DFT results

As2 Ga7 Sb5 (I-4m2), Ge substitutional on Sb (site 3 of 3), sublattice concentration 1/10; r2SCAN; unit cell dimension a: 4.212 angstrom; c: 41.95 angstrom; average of the 4 shortest interatomic distances from the doping site: 2.456 angstrom; lattice volume change on a per-atom basis: -1.654 %